Calculated properties

With r2SCAN+rVV10, we obtain for BiSb2Se5 (space group C2/m, no. 12) a calculated density of 6.24 g/cm^3, an energy relative to competing phases of 51 meV atom⁻¹ and a cohesive energy (E_coh) of 2.97 eV per atom.
Calculations on BaCo4N2 (space group P-1) with DFT-r2SCAN yield a calculated density of 6.63 g/cm^3, an energy relative to competing phases of 96 meV atom⁻¹, a cohesive energy (E_coh) of 4.56 eV per atom and a N(EF) of 0.54 per eV per atom.